Calculated properties

We ran DFT (r2SCAN) on a (11-20) slab of Mg4IrPtSi2 (P-6m2, #187) (6.3 Å film) and found that its WF is 4.15 eV.